Calculated properties

Q: What does PBE0-D3(BJ) give for the gas-phase reaction YCl2 → YCl + Cl?
A: The length of the Y-Cl bond to the dissociating ligand before dissociation is 2.416 Å, the total Wiberg-Mayer bond order to the leaving ligand is 1.00, the relaxed force constant of the bond that breaks is 193 N/m, the Bader fragment charge of the leaving ligand before dissociation is -0.74 e and the ΔE_elec for dissociation into unrelaxed fragments is 497 kJ/mol.